| compound | symmetry | case | method | remark | result |
|---|---|---|---|---|---|
| orthorhombic Sr2MgBiSb (strontium magnesium bismuth antimonide) | Cmc21, orthorhombic | point defect C_Bi | DD-RSH-CAM | further charges may be stable | acceptor level (0/-) above Ev 0.50 eV; acceptor level (0/-) below Ec 0.75 eV |
| monoclinic cesium iron(III) diphosphate (CsFeP2O7) | P21/c, monoclinic | - | r2SCAN + SOC | - | magnetocrystalline anisotropy K 0.0067 MJ/m³; MCA energy 0.0066 meV per magnetic atom |